Simulation summary

According to PBEsol, the band of the skeletal bend at CH bonded to two C and Hf (mixed with the bend of CH bonded to two C and Hf; skeletal bend at Hf bonded to five C, N and two O; the higher in wavenumber of 2 such; 2 modes per cell) at the reacting site before the step O-Hf(C5H5)(NMe2)(OH)* + H2O → O-Hf(C5H5)(OH)2* + HNMe2 (earlier: HfCp(NMe2)3 binds at O-H and loses NMe2 as HNMe2, then H2O replaces the grafted group's NMe2 with OH, releasing HNMe2) on α-cristobalite SiO2(101) with 4.9 single silanols per nm² (1.6 nm² cell) (remark: not checked against measurements; rough, from few k-points) has an infrared intensity per cell, sum of the two in-plane polarizations of 1.3 km/mol. According to LAK on r²SCAN geometries, an O atom (bonded to 1 Ga and 2 Zn at 1.86 to 1.93 Å) in Ga-Zn-O in the amorphous phase (Ga:Zn at. ratio 5:1) (melt-quench model no. 4, without defects) (remark: such values missed their lab check; a learned potential made the glass) has a nuclear quadrupole coupling constant C_Q of ¹⁷O of 4.97 MHz. According to r2SCAN, RuSi (Pm-3m) (uniaxial tension along [100] superimposed on a constant hydrostatic tensile stress of 2 GPa, other stress components relaxed, stress and strain relative to the hydrostatic state) (remark: past the first instability in r2SCAN) has a volume change at 8.8% tensile strain of 4.6 %, a volume change at 10% tensile strain of 5.0 %, a volume change at 10.9% tensile strain of 5.2 %, a volume change at 12.5% tensile strain of 5.4 % and a volume change at 15% tensile strain of 5.6 %. According to r²SCAN+rVV10, the band of the C-C stretch of CH bonded to two C (mixed with the bend of CH bonded to two C; the 2nd highest in wavenumber of 3 such; one mode per cell) at the reacting site after the step N-H* + SiPh(OMe)3 → N-SiPh(OMe)2* + MeOH on NH₂/NH-terminated β-Si₃N₄(0001) (6.0 NH₂ nm⁻², 6.0 NH nm⁻²) (1.5 nm² surface cell) (remark: the product may have lower forms) has a mean length of the bonds involved in the stretch of 1.399 Å, a longitudinal interatomic force constant (Cartesian IFC) of the bond of 30.8 eV/Å² and a band composition (share of the assigned motion) of 65 %. At the HSE06 ΔSCF level, an O atom (bonded to 1 H at 0.97 Å and 3 Zr at 2.16 to 2.37 Å; bonded to the added H; 4.5 Å into the amorphous ZrO2 from the interface) at interstitial H (charge +1; 4.6 Å into the amorphous ZrO2 from the interface) in a stack of amorphous ZrO2 on amorphous SiO2 (remark: atoms' shifts narrowly missed their lab check; one small model of the interface) shows a ΔE_B(O 1s) relative to the same atom in the defect-free system of 2.43 eV. According to r2SCAN, SiC (F-43m) (under uniaxial compression along [111], all other stress components relaxed) has a lowest elastic wave modulus when strained 22% in compression of 3.6 GPa. According to HSE06, Ge on Ga's site next to Mg on Ga's site in beta-Ga2O3 (C2/m) (charge +1, spin 1/2, on the Ga site with 4 O at a mean 1.84 Å and the Ga site with 6 O at a mean 2.00 Å, about C1 symmetry, nucleus: Ga with 4 O at 1.82 to 1.91 Å, 3.25 Å from the atom with the most spin) (remark: the isotropic part lacks core polarization) has a smallest-magnitude principal value of the ⁶⁹Ga hyperfine tensor of -37.7 MHz, a ⁶⁹Ga principal hyperfine coupling constant (second largest in magnitude) of -38.9 MHz and a ⁶⁹Ga principal hyperfine coupling constant (largest in magnitude) of -39.8 MHz. According to ωB97M-V//r²SCAN+rVV10, the ligand transfer F* + Al(CH3)3 → CH3* + AlF(CH3)2, which hands CH3 to a top Hf atom (originally bonded to 5 F and 3 O; already with 2 CH3 in place of as many F) on surface-fluorinated monoclinic HfO₂(-111) (F coverage: 18.3 atoms/nm²) (1.31 nm² supercell) (remark: not checked against measurements; a surface atom is also pulled from its site; the starting surface has a lower form; the surface is metastable, as it has a lower form) has a reaction energy from the separated reactants to the separated products of 1.00 eV, an energy change from the separated reactants to the products as adsorbed, desorption not included of -1.23 eV and a ΔE_des of the gaseous product of 2.23 eV. According to PBEsol on HSE06 geometries, an Au dopant on a Ga site (AuGa) in zinc-blende GaP (F-43m) (charge -1, spin 1/2, about Cs symmetry, nucleus: P with 3 Ga at 2.33 to 2.35 Å and 1 Au at 2.42 Å, with the most spin) (remark: the isotropic part lacks core polarization; in a test radical the isotropic part was over 25% off the all-electron value) has a ³¹P isotropic hyperfine interaction a_iso of 194 MHz and a ³¹P anisotropic hyperfine coupling constant b (A∥ = a + 2b) of 77.0 MHz. At the HSE06 on r²SCAN geometries level, an In atom (neighbours O at 2.03, 2.06, 2.07 and 2.08 Å; nearest metal In at 3.36 Å; 5.95 Å from the defect) at an O vacancy holding one H (charge 0; as H on metal; the missing O was bonded to 2 Ga and 1 Zn; nearest metals Ga at 1.8 Å, Ga at 1.8 Å, In at 3.0 Å, Zn at 3.1 Å and Zn at 4.0 Å) in amorphous InGaZnO4 of low density (5.24 g/cm³) (remark: not checked against measurements; a learned potential made the glass; this method's Ga and In couplings were 30 to 70% too small in two measured radicals; the isotropic part lacks core polarization; this form is never the stable one in HSE06) shows a ¹¹⁵In hyperfine tensor average (A_xx + A_yy + A_zz)/3 of 40.7 MHz, a principal hyperfine parameter A_ii of ¹¹⁵In (smallest in magnitude) of 39.9 MHz, a principal hyperfine parameter A_ii of ¹¹⁵In (second largest in magnitude) of 40.0 MHz and a ¹¹⁵In hyperfine interaction along the principal axis of strongest coupling of 42.1 MHz. According to HSE06 (partly with r²SCAN force constants) + T-matrix and Boltzmann transport, Gd on In's site in bixbyite In2O3 (Ia-3) (C2-symmetric In site, neutral, 1e20 defects/cm³) (remark: the same calculation in r2SCAN missed its lab check) has a phonon thermal conductivity at 300 K with the defect's mass mismatch but unchanged force constants of 12.5 W/m·K and a phonon thermal conductivity at 300 K with defect-induced force-constant changes but no mass difference of 12.6 W/m·K. At the DD-PBE0 on HSE06 geometries level, a Si-site vacancy (VSi) in hafnon (HfSiO₄) (charge +2, spin 2, about Cs symmetry, nucleus: O with 1 O at 1.32 Å and 1 Hf at 2.27 Å, 6.44 Å from the atom with the most spin) (remark: a lower, rearranged state exists; the state is in doubt) shows an isotropic ¹⁷O hyperfine constant A_iso of -13.3 MHz, an anisotropic part b of the ¹⁷O hyperfine interaction (A∥ = a_iso + 2b) of -23.9 MHz and a ∫(ρ↑ − ρ↓) dV over the atom's Voronoi cell of 0.554 electrons. According to binary-encounter-Bethe (BEB) theory on Hartree-Fock orbitals with an ωB97M-V threshold, gaseous AuF2 (name: gold difluoride) (remark: not checked against measurements; its ionization threshold is unsure) has a total ionisation cross section σ_ion for 20 eV electrons of 0.957 Å². At the r²SCAN with semicore states level, an O atom (bonded to 4 In at 2.19 to 2.32 Å) in amorphous In-Ga-Zn-O (In:Ga:Zn = 10:1:1) (melt-quench model no. 5, without defects) (remark: such values missed their lab check; a learned potential made the glass) shows a nuclear quadrupole coupling constant C_Q of ¹⁷O of 2.79 MHz. At the r²SCAN+rVV10 level, a shorted MIM structure with iridium-terminated IrAl(001) plates and a (001)-oriented P4mm KNbO₃ insulator (16 cation planes thick, ending in NbO₂ below and KO above, CsCl-type IrAl strained to fit the film, abrupt single-domain model, polarized toward the top interface) (remark: not checked against measurements; the electrode is strained by up to 6.1%; sensitive to the k-mesh; carriers spilled into the film in r2SCAN+rVV10, so barriers and fields reflect a pinned band edge, not the interface) shows an out-of-plane E-field in the film (negative if depolarizing) of -1.4 MV/cm. At the PBEsol + Boltzmann transport level, Nb₅B₆ (Cmmm) (cell chosen so that a < b) (remark: the same calculation in r2SCAN missed its lab check) shows an EMFP at 295 K, ∥ a (ρλ product / phonon-limited resistivity) of 11.5 nm, an electron mean free path in the b direction at 295 K, as the ρλ product over the electron-phonon resistivity of 10.9 nm, a phonon-limited electron mean free path at 295 K along the c axis, calculated as ρλ divided by the phonon-limited resistivity of 10.9 nm, a current-weighted average electronic mean free path in the a direction at 295 K of 12.3 nm, a current-weighted average electronic mean free path in the b direction at 295 K of 11.7 nm and a c-axis electron mean free path at 295 K (current-weighted average) of 11.9 nm. According to HSE06, interstitial O atom in the vicinity of the a-HfO₂/a-InGa₃Zn₂O₈ interface (3.1 Å from interface 1 in a-HfO₂, coordinated by 1 Hf and 2 O in the +2 charge state and by 4 Hf in the -2 charge state) (remark: one site in one model; its depth differs with its charge) has an integrated spin density in charge state +2 of 0.00 μB, an O–O bond length, the shortest bond of the O atom, in charge state +2 of 1.403 Å and a Q(O) from IAO analysis, charge state +2 of 0.01 e. According to HSE06 (relaxed in HSE06), H at an interstitial site in amorphous In-Ti oxide (In:Ti = 5:1 at. ratio) (structure 5, 155 atoms per cell, E_F = E_C, μ = ½E(H₂)) (remark: a learned potential made the glass; not checked against measurements) has a site-minimum formation energy, charge +1 of -1.00 eV, a formation energy E_f at the most favorable site for charge -1, with the -1 state restricted to the hydride of 0.77 eV and a formation energy of a hydroxyl with two nearby trapped electrons at the most stable site in charge state -1 of 0.06 eV. At the r2SCAN level, interstitial Au (Auᵢ) diffusion in θ-Al₂O₃ (C2/m) (path: the lowest for long-range travel along one line, charge +1) (remark: a rival form or path lies close; not checked against measurements) shows an activation volume for migration (positive when the barrier increases with pressure) of 1.1 Å3, a ∂E_m/∂ε_biax in the (001) plane, tensile strain positive of -11 meV/% and a strain derivative of the migration barrier for uniaxial stress along [100] (tensile strain positive) of 34 meV/%. At the PBEsol on HSE06 geometries level, an O vacancy with added 2 H (charge +2; 1.4 Å into the amorphous HfO2 from the interface; nearest its centre are Hf at 1.8 Å, O at 2.0 Å and Si at 2.1 Å) in a stack of HfO₂-covered Si(001) (remark: atoms' shifts narrowly missed their lab check; one small model of the interface; the passivant doesn't stay bonded at the defect) shows an initial-state O 1s XPS shift produced by the defect at a single atomic site 2.5 Å from its center of 0.16 eV, an initial-state O 1s XPS shift produced by the defect at a single atomic site 3.2 Å from its center of 0.54 eV, an initial-state Hf 4f XPS shift produced by the defect at a single atomic site 3.5 Å from its center of 0.46 eV, an initial-state Hf 4f XPS shift produced by the defect at a single atomic site 3.9 Å from its center of 0.46 eV, an initial-state O 1s XPS shift produced by the defect at a single atomic site 3.9 Å from its center of 0.29 eV and an initial-state O 1s XPS shift produced by the defect at a single atomic site 4.3 Å from its center of 0.51 eV. At the r²SCAN+rVV10 level, an O dangling bond (backed by one Si) with added H near the interface of amorphous SiO2 on monolayer MoS2 (depth in a-SiO₂ = 1.5 Å, relative to interface 1) (remark: one site in one model; a lower structure may be missing; the same calculation in HSE06 missed its lab check) shows an E_b (>0 bound, free H atom reference) with E_F at the VBM of ML MoS₂ of 5.13 eV, a ΔE_b (positive if bound) vs. a free H atom, E_F = (E_VBM + E_CBM)/2 of monolayer MoS₂ of 4.26 eV and an atomic H binding energy (positive if bound), E_F at the CBM of single-layer MoS₂ of 3.40 eV. At the PBEsol on HSE06 geometries level, Ag on Si's site in zinc-blende SiGe (F-43m) (an ordered alloy, charge -1, spin 1, about C3v symmetry, nucleus: Ge with 3 Si at 2.36 to 2.39 Å and 1 Ag at 2.50 Å, 2.5 Å from the atom with the most spin, mean of 3 alike) (remark: the ground state is unsure) shows a ∫(ρ↑ − ρ↓) dV over the atom's Voronoi cell of 0.205 electrons. According to HSE06, N on Si's site near the interface of pseudomorphic Si0.75Ge0.25 on Si(001) (7.9 Å into the Si0.75Ge0.25 from interface 1, at a site bonded to 1 Ge + 3 Si, Fermi level at the VBM of Si0.75Ge0.25, against N2 molecules and Si) (remark: one site in one model; not checked against measurements) has a defect formation energy E_f for q = +1 of 1.48 eV, a defect formation energy E_f for q = 0 of 1.63 eV and a defect formation energy E_f for q = -1 of 2.21 eV. According to PBEsol ΔSCF on r²SCAN geometries, C on N's site next to C on N's site in BN (F-43m) (charge 0, atom: N with 4 B at 1.57 to 1.60 Å, 2.6 Å from the defect) (remark: such values missed their lab check; less sure, as charge may have moved towards the hole) has a N 1s binding energy shift with respect to the pristine bulk of 0.03 eV.